| Formula | Symmetry | Case | Functional | Remark | Result |
|---|---|---|---|---|---|
| anatase titanium dioxide | I4<sub>1</sub>/amd | Mg at an interstitial site (Mg<sub>i</sub>), chemical potentials referenced to the elemental phases | HSE06 hybrid DFT | a lower state may be missing; not checked against measurements | E<sub>form</sub> (E<sub>F</sub> at midgap) -4.94 eV; lowest-formation-energy charge state at midgap 2 e; ΔE<sub>f</sub>(q = +2) with the Fermi energy at the VBM -8.62 eV |
| t-zirconia | - | As on the O site (AsO), chemical potentials referenced to the elemental phases | HSE06 hybrid DFT | an unsure finite-size correction; not checked against measurements | E<sub>form</sub> (E<sub>F</sub> at midgap) 5.55 eV; lowest-formation-energy charge state at midgap 7 e; ΔE<sub>f</sub>(q = +7) with the Fermi energy at the VBM -14.53 eV |
| ScAl7N8 | Cm | Hf on Sc's site, an ordered alloy, with the pure elements as reservoirs | HSE06 hybrid DFT | a hybrid suits this metal reservoir poorly; not checked against measurements | E<sub>form</sub> (E<sub>F</sub> at midgap) 0.32 eV; lowest-formation-energy charge state at midgap 1 e; ΔE<sub>f</sub>(q = +1) with the Fermi energy at the VBM -2.36 eV; ΔE<sub>f</sub>(q = 0) with the Fermi energy at the VBM 2.54 eV |
| 3R-molybdenum disulfide | - | Cr on the Mo site (CrMo), chemical potentials referenced to the elemental phases | r2SCAN+rVV10 with HSE06 band edges | not checked against measurements | E<sub>form</sub> (E<sub>F</sub> at midgap) 1.15 eV; lowest-formation-energy charge state at midgap 0.00 e |
| bixbyite In2O3 | Ia-3 | S on O's site, with the pure elements as reservoirs | rev-vdW-DF2 with HSE06 band edges | not checked against measurements | E<sub>form</sub> (E<sub>F</sub> at midgap) 2.89 eV; lowest-formation-energy charge state at midgap 2 e |
| wurtzite aluminum nitride | P6<sub>3</sub>mc | Re on the Al site (ReAl), chemical potentials referenced to the elemental phases | HSE06 hybrid DFT | a hybrid suits this metal reservoir poorly; not checked against measurements | E<sub>form</sub> (E<sub>F</sub> at midgap) 6.55 eV; lowest-formation-energy charge state at midgap 1 e; ΔE<sub>f</sub>(q = +4) with the Fermi energy at the VBM 0.70 eV; ΔE<sub>f</sub>(q = +3) with the Fermi energy at the VBM 0.82 eV; ΔE<sub>f</sub>(q = +2) with the Fermi energy at the VBM 1.44 eV; ΔE<sub>f</sub>(q = +1) with the Fermi energy at the VBM 3.75 eV |
| cubic scandium oxide | Ia-3 | Ge on the Sc site (GeSc), 8a site, 6-fold coordinated by O, average neighbour distance 2.12 Å, with elemental reservoirs | r2SCAN with HSE06 band edges | not checked against measurements | E<sub>form</sub> (E<sub>F</sub> at midgap) 5.65 eV; lowest-formation-energy charge state at midgap 1 e |
| o-hafnium oxide | Pca2<sub>1</sub> | As on the Hf site (AsHf), chemical potentials referenced to the elemental phases | r2SCAN with HSE06 band edges | not checked against measurements | E<sub>form</sub> (E<sub>F</sub> at midgap) 8.29 eV; lowest-formation-energy charge state at midgap -1 e |
| HZO | Cmmm | Si on the O site (SiO), occupying the 4g lattice site, whose first shell has 1 hafnium and 2 zirconium atoms at 2.10 Å on average, with atoms taken from and returned to the pure elements | r2SCAN with HSE06 band edges | an unsure finite-size correction; not checked against measurements | E<sub>form</sub> (E<sub>F</sub> at midgap) 3.94 eV; lowest-formation-energy charge state at midgap 6 e |
| zinc-blende GeSi | F-43m | Sb on Si's site, with the pure elements as reservoirs | HSE06 hybrid DFT | not checked against measurements | E<sub>form</sub> (E<sub>F</sub> at midgap) 0.68 eV; lowest-formation-energy charge state at midgap 1 e; ΔE<sub>f</sub>(q = +1) with the Fermi energy at the VBM 0.13 eV |
| wurtzite cadmium selenide | P6<sub>3</sub>mc | N on the Se site (NSe), chemical potentials referenced to the elemental phases | rev-vdW-DF2 with HSE06 band edges | not checked against measurements | E<sub>form</sub> (E<sub>F</sub> at midgap) 3.08 eV; lowest-formation-energy charge state at midgap -1 e |